| Crystal | System | Method | Remark | Hf 4f7/2 binding energy (referenced to the vacuum level of the adsorbate-free surface, calibrated to one measured line) [eV] |
|---|---|---|---|---|
| monoclinic HfO2(001) after fluorination, with 7.6 F atoms/nm² in bridge sites | surface Hf atom (bonded to 4 O and 2 F, and to O of the adsorbate; 0.9 Å below the adsorbate-free surface's top heavy atom) beside intact adsorbed hexafluoroacetylacetone (enol), coverage = 0.95/nm2 | PBEsol ΔSCF on r2SCAN+rVV10 geometries | its lab check passed, but had no case like this; one of several forms of this termination; the surface is metastable, as it has a lower form; its calibration, in a metal, may not carry over; at best metastable, as a reacted form is lower; less sure for a transition metal in a compound | 22.07 |